Calculated properties

Q: What does RPBE + transition-state theory with r²SCAN vibrations give for the point defect Hf_i in HfAl in Cmcm, #63 (remark: the same calculation in r2SCAN missed its lab check on diffusion in compounds; its lowest form is Hf on Al's site plus Al interstitial)?
A: The log10 of the defect diffusion coefficient along the a axis in cm²/s at 300 °C is -14.3.